{"formula": "Ni2AgAl4", "sg": "R-3m, rhombohedral", "xc": "EAM (force field)", "remark": "without LO-TO splitting", "maximum zone-center phonon frequency (no LO-TO splitting) [cm⁻¹]": 261}